HSE06 hybrid DFT predicts that Ge2 Te3 in No. 162 has an energy of formation of -0.03 eV per atom.
HSE06 hybrid DFT gives Cs2 S3 Si1 in No. 12 a calculated band gap of 4.07 eV.
r2SCAN+U predicts that manganese orthotitanate in No. 95 has a strongest infrared line of 281 cm⁻¹, a strength of the strongest infrared line of 1550 km/mol per formula unit, a strength per volume of all the infrared lines of 86.21 km/mol per Å³, a share of the strongest infrared line in the strength of all of 22 % and a highest vibration at Γ, without the longitudinal shift of 677 cm⁻¹.
r2SCAN+rVV10 predicts that the (011) face of Bi3 Os1 Th4 in No. 13 has a work function of 3.72 eV.
HSE06 hybrid DFT gives Al4 Ga1 Sb5 in No. 44 a volume of 29.3 Å³ per atom.
r2SCAN meta-GGA predicts that the (11-22) face of Sc5 Si3 in No. 193 has a surface energy of 1.50 J/m².
DFT (PBEsol) predicts that Ta8 Ti1 in No. 139 has a volume of 17.5 Å³ per atom.
r2SCAN+rVV10 predicts that Ge1 Li2 Pd1 in No. 216 has a shear modulus of 39 GPa and a Young's modulus of 103 GPa.
r2SCAN meta-GGA gives Ru1 Ta4 W3 in No. 47 a bulk modulus of 264 GPa.
r2SCAN0 predicts that monoclinic Dy2O3 in C2/m has an energy of formation of -3.92 eV per atom. Experiment gives Dy2O3 (Ia-3) a formation enthalpy of -1863.1 kJ/mol (298 K).
r2SCAN meta-GGA gives La3SbN2 in P21/m an energy of formation of -1.52 eV per atom.
r2SCAN+DMFT at 600 K with no U on the anions and a fixed double counting gives Co1 S4 V2 in No. 12 a daylight transmittance of a metal's 10 nm film by DMFT of 41 %, a paramagnet's gap in DMFT's optics of 0.0 eV, a weight of the conductivity under 0.5 eV by DMFT, as a share of the bands' of 82 %, an absorption coefficient at 5000 nm by DMFT of 20.8 per μm, a reflectance at 5000 nm by DMFT of 79 % and a solar absorptance of a flat surface by DMFT of 56.2 %.